Calculated properties

Crystal  Space group  System  Theory  Remark  Result
Pt5Cu3  P1  Co_Pt defect (site 4 of 5), site fraction 1/15  HSE06  -  N(E) within ~0.4 eV of EF 0.488 states/eV per atom; DOS spin polarization near EF -7.80 %; total magnetization of the cell 4.307 Bohr magnetons; largest local magnetic moment (spin contribution) 2.523 Bohr magnetons
Re3SnS4Te4  R3m  Bi_Te defect (next to 2 Re and 1 Sn), site fraction 1/16  PBEsol  -  N(E) within ~0.4 eV of EF 0.420 states/eV per atom
LuHCl  -  neutral H vacancy in a sheet, 24-atom cell  r²SCAN  doubtful  electron work function 3.71 eV
Nb6CP2  C2/m  Ta substituting for Nb (14-fold site), 1 in 18  PBEsol  -  energy of substitution 0.05 eV
Ni3Cu2Ga  Cmmm  (100)-oriented surface, 5.5 Å slab  MACE-MPA-0 (machine-learned potential)  -  E_surf 1.69 J/m²
Y3GaO  Cmcm  Al_Ga defect, site fraction 1/6  r²SCAN  -  energy of substitution 0.65 eV
Rh2NiAl3  P4/mmm  neutral Al vacancy (14-fold site), 24-atom cell  PBEsol  -  N(E) within ~0.4 eV of EF 0.331 states/eV per atom
V8Ga4B3C  R3m  -  SevenNet-l3i5 (machine-learned potential)  -  θD^el 385.7 K